Calculated properties

| compound | symmetry | case | method | energy to create a vacancy of the most electronegative constituent (RPA-corrected) [eV] |
|---|---|---|---|---|
| hexagonal TaTi2B6 | P6/mmm, #191 | neutral B monovacancy (V_B) | r²SCAN with the RPA's correction | 1.61 |
| Ti3VC4 | R-3m | neutral C vacancy | r²SCAN with the RPA's correction | 0.20 |
| Li2O | Fm-3m | neutral O vacancy | r²SCAN+rVV10 with the RPA's correction | 7.37 |